Simulation summary

r2SCAN+rVV10 run on Cr4Zr3Se12 (P-3m1, trigonal) (remark: the magnetic order is undecided) finished: largest local moment = 2.98 μ_B, magnetic polarization J = 0.32 T, energetic preference for ferromagnetism over the lowest-lying alternative ordering = 0.0 meV per magnetic atom